amorphous indium-gallium oxide (1:5 In:Ga), O atom (bonded to 1 In and 2 Ga; 3.74 Å from the defect) at an O vacancy holding two H (charge 0; as two H on metals; the missing O was bonded to 3 Ga; nearest metals Ga at 1.9 Å, Ga at 2.0 Å, Ga at 2.1 Å, Ga at 3.7 Å and Ga at 3.9 Å)
functional: r²SCAN
remark: such values missed their lab check; a learned potential made the glass
¹⁷O QCC (C_Q): 6.07 MHz
EFG tensor asymmetry: 0.40

amorphous gallium-zinc oxide (2:1 Ga:Zn), O atom (bonded to 3 Ga; 2.77 Å from the defect) at an O vacancy holding one H (charge +1; as H on metal; the missing O was bonded to 2 Ga and 1 Zn; nearest metals Zn at 1.9 Å, Ga at 2.0 Å, Ga at 2.5 Å, Ga at 3.1 Å and Ga at 3.2 Å)
functional: HSE06 on r2SCAN geometries
remark: such values missed their lab check; a learned potential made the glass
¹⁷O QCC (C_Q): 6.86 MHz

amorphous indium-zinc oxide (2:1 In:Zn), O atom (bonded to 2 In and 2 Zn; 3.06 Å from the defect) at interstitial H (charge +1; as a hydroxyl; nearest metals Zn at 2.4 Å, In at 2.6 Å, Zn at 2.8 Å, In at 2.9 Å and In at 2.9 Å)
functional: LAK on r2SCAN geometries
remark: such values missed their lab check; a learned potential made the glass
¹⁷O QCC (C_Q): -1.26 MHz

amorphous indium-gallium oxide (1:2 In:Ga), O atom (bonded to 1 In and 3 Ga; 2.81 Å from the defect) at interstitial H (charge +1; as a hydroxyl; nearest metals Ga at 2.4 Å, In at 2.6 Å, In at 2.7 Å, In at 2.9 Å and Ga at 3.1 Å)
functional: HSE06 on r2SCAN geometries
remark: such values missed their lab check; a learned potential made the glass
¹⁷O QCC (C_Q): -2.63 MHz